compound, case, functional, d(Mg–N) for the 3 closest N atoms [Å], longitudinal force constant ΦL(Mg–N) for the 3 N atoms nearest to Mg [eV/Å²], d(Mg–Al) for the 3 closest Al atoms [Å], longitudinal force constant ΦL(Mg–Al) for the 3 Al atoms nearest to Mg [eV/Å²], d(Mg–N) for the 4th–6th nearest N atoms [Å], Mg–N stretching force constant for the 4th to 6th nearest N atoms [eV/Å²]
2H-AlN, "interstitial Mg (Mg_i), charge +2", GGA-PBEsol, 2.00, 6.3, 2.28, 10.3, 2.29, -0.5